{"formula": "InGaSb2", "sg": "P3m1", "case": "superlattice with a 2 + 2 repeat", "xc": "r²SCAN", "density [g/cm³]": 5.540, "mean distance to the nearest neighbour [Å]": 2.723, "lattice constant a [Å]": 4.474, "lattice constant c [Å]": 14.80, "mean distance from In to its 4 nearest neighbours [Å]": 2.800, "mean distance from Ga to its 4 nearest neighbours [Å]": 2.707}
{"formula": "HfZrSiGeO8", "sg": "I-4", "case": "superlattice with a 1 + 1 repeat", "xc": "PBEsol", "density [g/cm³]": 6.896, "mean distance to the nearest neighbour [Å]": 1.788, "lattice constant a [Å]": 4.792, "lattice constant c [Å]": 10.46, "mean distance from Zr to its 8 nearest neighbours [Å]": 2.201, "mean distance from Hf to its 8 nearest neighbours [Å]": 2.176}
{"formula": "VW", "sg": "Pm-3m", "case": "superlattice with a 1 + 1 repeat", "xc": "PBE", "density [g/cm³]": 13.31, "mean distance to the nearest neighbour [Å]": 2.670, "lattice constant a [Å]": 3.083, "mean distance from V to its 8 nearest neighbours [Å]": 2.670, "mean distance from W to its 8 nearest neighbours [Å]": 2.670}
{"formula": "BaAl2PbSi", "sg": "P3m1", "xc": "PBE", "density [g/cm³]": 5.049, "mean distance to the nearest neighbour [Å]": 2.771, "lattice constant a [Å]": 4.456, "lattice constant c [Å]": 8.157, "mean distance from Ba to its 9 nearest neighbours [Å]": 3.556}